Calculated properties

In(NMe2)3 adsorbed on hydroxylated wurtzite ZnO(0001), with 5.6 bridging OH per nm² (adsorbed without dissociation, 0.92/nm²) was studied in r2SCAN+rVV10 (remark: the slab has an unscreened polarization field; a bond of the surface opens), where its d_min(N_ads-Zn_surf) equals 2.06 angstrom, its d_min(In_ads-O_surf) equals 2.06 angstrom, its largest change in In–N bond distance upon adsorption equals 0.134 angstrom, its largest change in C–N bond distance upon adsorption equals 0.026 angstrom and its largest change in C–H bond distance upon adsorption equals -0.010 angstrom.